Calculated properties

monoclinic ZrO₂ in #14, As_O, O site surrounded by 3 Zr atoms averaging 2.09 Å away, m_tot(q = +6) = 1 μB, m_tot(q = +5) = 0 μB, q = +5 not in its ground-state configuration by DD-r2SCAN (remark: it has rearranged away from the named sites; one charge is never the lowest (negative U); an unsure charge correction; such values missed their lab check) → vertical transition energy for radiative electron capture, initial charge state +6 2.92 eV, optical ionization energy (vertical) for electron detrapping from charge +5 5.90 eV
hydrolysis of the Si-Si bond in SiH(SiH₃)₂-SiH₃ (a cluster model of silicon) in aqueous solution, alternative associative route rather than the lowest found, in neat water with 6 additional explicit waters by r2SCAN-D4/SMD//B3LYP-D4 (remark: this method missed its lab check) → ΔG‡(25 °C, largest rise from reactants or any earlier minimum) 131.1 kJ/mol
ferroelectric orthorhombic HfO₂, W_Hf, charge -2, spin 1, about C1 symmetry, nucleus: O with 3 Hf at 2.12 to 2.24 Å and 1 W at 2.20 Å, 2.2 Å from the atom with the most spin by DD-PBE0 on HSE06 geometries (remark: this charge is never the stable one; the electron may be partly the host's own) → ¹⁷O Fermi contact term -5.21 MHz, anisotropic part b of the ¹⁷O hyperfine interaction (A∥ = a_iso + 2b) 2.21 MHz, ¹⁷O CQ 1.42 MHz, net unpaired spin inside the atomic Voronoi polyhedron 0.074 electrons
*MoO₂Cl₂ → *MoOCl₂ + *O on Mo(321) predosed with boron to 16.2 atoms nm⁻², lateral cell area: 1.11 nm² by harmonic transition-state theory on optB88-vdW//rev-vdW-DF2 (remark: the same calculation in rev-vdW-DF2 missed its lab check on clean surfaces' barriers; it may split as it lands; the search may have missed a lower arrangement of the layer; may be too fast, as any rise to the separated fragments isn't counted) → log10 of the forward rate constant in s⁻¹ at 200 °C 1.2, log10 of the forward rate constant in s⁻¹ at 300 °C 3.3, log10 of the forward rate constant in s⁻¹ at 400 °C 4.8
Mn-on-Co substitutional defect at the Σ9 (221)/[11̄0] symmetric tilt GB in CoSi₂ (fluorite structure), area per solute atom of 1.27 nm² by GGA-PBEsol (remark: not checked against measurements; a lower, rearranged form isn't counted; the fracture surfaces are metastable) → Rice-Wang ΔW_sep per solute, most favorable free-surface site on either side of the fracture (< 0 embrittling) -0.50 eV
ZnS in F-43m, Br on S's site at the intrinsic stacking fault on (111), charge +1 by r²SCAN → Q_Bader(Br), site nearest the fault plane -0.58 e, nearest-neighbor distance of Br on the site nearest the fault plane 2.638 angstrom, net atomic charge of Br from Bader analysis, far from the fault -0.57 e, shortest bond length of Br in the bulk-like region away from the fault 2.634 angstrom
adsorbate-free Cu (100) facet, surface Cu atom (bonded to 8 Cu, and to Cl of the adsorbate; 0.1 Å above the adsorbate-free surface's top heavy atom) beside intact adsorbed SiMe3Cl, coverage = 0.99/nm2 by r2SCAN on r2SCAN+rVV10 geometries → Bader atomic charge q(Cu) in the electronic ground state 0.10 e, Bader charge on Cu in the core-hole state, including the charge of the hole 0.58 e
Ge(111), H-capped at every top Ge atom, with F in place of 7.2 H per nm², A = 1.25 nm² per surface cell by HSE06//r2SCAN+rVV10 (remark: r2SCAN+rVV10 missed its lab check on level shifts) → highest occupied energy level in the top half of the slab with respect to vacuum -7.56 eV, lowest empty level of the top half of the slab, measured from vacuum -6.49 eV
a-InGaO (In:Ga = 2:1), O atom (bonded to 2 In and 2 Ga; 2.85 Å from the defect) at an O vacancy holding two H (charge 0; as two H on metals; the missing O was bonded to 1 In and 2 Ga; nearest metals Ga at 1.9 Å, Ga at 2.0 Å, In at 2.5 Å, In at 3.1 Å and In at 3.3 Å) by r²SCAN (remark: not checked against measurements; a learned potential made the glass; with the core hole its sign may differ) → O 1s XPS binding energy shift (initial-state approximation) referenced to the mean of all O sites in the defect-free film -0.04 eV, initial-state contribution to the O 1s binding energy shift, referenced to the same atom with no defect present 0.12 eV
gaseous GaC8H20NO in the saturated vapor over solid Ga2(C6H14NO)2(Me)4 (C6H14NO has SMILES CC(C)N([O-])C(C)C), molecular solid of P1̄ symmetry, primitive cell containing 1 formula unit, packing assumed from the corresponding aluminum compound by rev-vdW-DF2 (remark: this method missed its lab check on differences between like compounds; melting and decomposition are ignored; this method overstates metal-organics' vapor pressures, on average over tenfold; this functional's sublimation energies depend on the pseudopotentials) → yi at T_sat(1 Torr) 0.58
a shorted capacitor of polar (Pca21) HfO2 (001) between W(110) electrodes, 8 cation planes thick, bcc W strained to fit the film, abrupt single-domain model, polarization counted from cubic fluorite, with 1/2 H added for each outermost cation at its top interface, polarized away from the top interface, planes counted from the interface that the polarization points away from by r2SCAN+rVV10 (remark: not checked against measurements) → Fermi-level density of states of cation layer 7 0.0088 per eV per cation, Fermi-level density of states of cation layer 8 0.24 per eV per cation
4H-SiC, Mg_Si–Mg_Si, 4H polytype, charge 0, spin 2, on the hexagonal site of Si and the quasi-cubic site of Si, about C1 symmetry, nucleus: Mg with 4 C at 2.05 to 2.15 Å, part of the defect, 2.09 Å from the atom with the most spin by HSE (remark: a state with opposed spins is lower; the ground state is unsure; the isotropic part lacks core polarization) → ²⁵Mg A-tensor eigenvalue closest to zero 1.72 MHz, magnesium-25 hyperfine interaction along the principal axis of second-strongest coupling 3.11 MHz, magnesium-25 hyperfine interaction along the principal axis of strongest coupling 4.47 MHz
wurtzite AlN, Hᵢ–Sc_Al, charge 0, spin 1/2, about Cs symmetry, nucleus: Al with 4 N at 1.87 to 1.89 Å, 3.98 Å from the atom with the most spin by HSE (remark: this charge is never the stable one) → ²⁷Al quadrupolar coupling constant 1.48 MHz, quadrupolar asymmetry parameter ηQ 0.63, net unpaired spin inside the atomic Voronoi polyhedron 0.011 electrons, spin-up minus spin-down s occupation in the atom's PAW sphere 0.003 electrons, local p-channel spin population (PAW-sphere projection) 0.005 electrons, d-orbital spin population in the atom's PAW sphere 0.002 electrons
gaseous InMe(OMe)2, name: dimethoxo(methyl)indium by binary-encounter-Bethe (BEB) theory on G0W0 levels//ωB97X-D3(BJ) (remark: not checked against measurements) → total electron-impact ionization cross section at 70 eV 17.4 Å², total electron-impact ionization cross section at 100 eV 17.3 Å², total electron-impact ionization cross section at 200 eV 14.3 Å², total electron-impact ionization cross section at 500 eV 8.73 Å², total electron-impact ionization cross section at 1000 eV 5.39 Å²
elementary step CH₂CHCH₂* → CH₂CHCH* + H* on δ-phase Ni₂Si(100) in the b < a < c axis setting (Ni termination) with Si pre-adsorbed at 11.5 per nm², lateral cell area: 1.05 nm² by harmonic transition-state theory on rev-vdW-DF2 (remark: this method missed its lab check on clean surfaces' barriers; the surface itself rearranges; the barrier may be too high, as the path starts above the reactants' lowest state) → log10 of the forward rate constant in s⁻¹ at 200 °C -0.3, log10 of the forward rate constant in s⁻¹ at 300 °C 2.1, log10 of the forward rate constant in s⁻¹ at 400 °C 3.9
the reaction SiBrCl2* → SiCl2* + Br* on Sc/Si-terminated ScSi(010) (axes c < a < b) by RPBE//rev-vdW-DF2 → forward barrier Ea,fwd, referenced to the adsorbed reactant 0.06 eV